Computed values

## ordered HgS0.5Se0.5 (space group P3m1), under biaxial strain of +2% in the (0001) plane
SevenNet-0 (machine-learned potential) results
volume: 29.5 Å³ per atom

## Ta2RuCu (space group P4mm)
PBE results
density of states within about 0.2 eV of the Fermi level: 0.480 states/eV per atom
mean Fermi velocity: 3.967 10⁵ m/s